compound; symmetry; system; method; remark; total magnetic moment per atom [μB per atom]
(001) FeRh₂Al₈ surface; Immm, no. 71; 16.0 Å thick film; hybrid DFT (HSE06); not the ground state; 0.1
(100) ScFeSi surface; I4/mmm, no. 139; 3.8 Å thick film; hybrid DFT (HSE06); -; 0.6
CoPt2Ni3; Cm; (010) surface, 6.6 Å film; DFT (PBEsol); -; 0.8
La2Fe2O3S2; I4/mmm; -; DFT (PBEsol); -; 0.7
(110) FePtCu₂ surface; P4mm, no. 99; 9.5 Å thick film; hybrid DFT (HSE06); -; 0.9
(110) Mn₂Ni₄Zn₃ surface; C2/m, no. 12; 9.9 Å thick film; HSEsol; -; 1.1
(100) CaMnRhP₂ surface; I-4m2, no. 119; 3.9 Å thick film; PBEsol+SOC; -; 0.7
CoPt3Ni3; R3m; (11-20) surface, 4.0 Å film; DFT (PBEsol); -; 0.8
NbMoS₃Se; Cm, no. 8; freestanding sheet, 2L; r2SCAN+D3(BJ); -; 0.0
(100) Co₂NiAl surface; I-4m2, no. 119; 3.6 Å thick film; DFT (PBEsol); -; 0.8
TaNb₃Fe₄Co₄Ga₄; P-43m, no. 215; -; DFT (PBEsol); -; 0.3
Ta₅VCo₁₀; Immm, no. 71; -; DFT (PBEsol); -; 0.1